Computed values

Sr(IO3)2·H2O (C2/c, No. 15) by r2SCAN meta-GGA → mean net atomic charge of Sr from Bader analysis 1.72 e, mean net atomic charge of H from Bader analysis 0.62 e, mean net atomic charge of I from Bader analysis 2.66 e, mean net atomic charge of O from Bader analysis -1.18 e
Ni2Fe3WP6O24 (R3, No. 146) by r²SCAN+U → first-order pressure coefficient of the electronic gap 16.7 meV/GPa, calculated hydrostatic deformation potential of the gap (dE_g/dlnV) -2.39 eV, calculated volume deformation potential of the minimum direct band gap -2.52 eV, relative change in magnetic moment per unit volumetric strain, (dM/M)/(dV/V) 0.04, K 143 GPa
NbY3O7 (P-1, No. 2) by r²SCAN shifted to the HSE06 gap → static refractive index n(0) 2.04, ε_inf 4.17, n at 589 nm 2.09, static electronic birefringence 0.058, birefringence Δn at 589 nm 0.064, Abbe no. 32
Sn2Pd4SrBa (P-6m2, No. 187) by r2SCAN meta-GGA → ρλ product along the least favorable axis 114 ×10⁻¹⁶ Ω m²
AgScC2O6 (C2/c, No. 15) by r2SCAN meta-GGA → 2p orbital population per O atom (occupied states) 4.8, normalized first moment of the occupied O 2p projected density of states about the VBM -3.95 eV
Ta3Fe (Pm-3n) by r2SCAN meta-GGA → interband part of Im ε(ω) at a photon energy of 3 eV 16, interband part of Im ε(ω) at a photon energy of 5 eV 8.6
PuScNa2Te4 (P2/m, No. 10) by r²SCAN+rVV10 → calculated VBM–CBM gap 0.63 eV
KTlSeO4 (Cmcm) by r2SCAN meta-GGA → conduction-band effective mass along c 0.76 mₑ, conduction-band effective mass along a 1.4 mₑ, electron m* (∥ b) 1.4 mₑ
C4H16CaCl2N8O4 (P2_1/c, No. 14) by r²SCAN+rVV10 → ΔEf -0.78 eV/atom
Al15Er4Gd (R-3m, No. 166) by r2SCAN meta-GGA → cell volume per atom 18.9 Å^3/atom
FrCrF4 (P-62m) by r²SCAN+U shifted to the HSE06 gap → static refractive index n(0) 1.55, ε_inf 2.39, n at 589 nm 1.56, static electronic birefringence 0.009, birefringence Δn at 589 nm 0.010, Abbe no. 71
antifluorite potassium hexachlororhenate (Fm-3m, No. 225) by r²SCAN+rVV10 → avg. Bader vol. (K) 21.4 Å^3, avg. Bader vol. (Re) 13.1 Å^3, avg. Bader vol. (Cl) 29.0 Å^3